Computed values

| Formula | System | Functional | Remark | Common logarithm of the reaction probability per molecule striking the surface from the gas at 300 °C |
|---|---|---|---|---|
| loss of one H atom from adsorbed Si$_{2}$H$_{6}$ to the Ru(10$\bar{1}$5) surface, leaving SiH$_{3}$SiH$_{2}$* and H*, at a silicon precoverage of 5.9 atoms per nm² | surface cell area 1.35 nm² | harmonic transition-state theory on optB88-vdW//rev-vdW-DF2 | the same calculation in rev-vdW-DF2 missed its lab check on clean surfaces' barriers | 0.0 |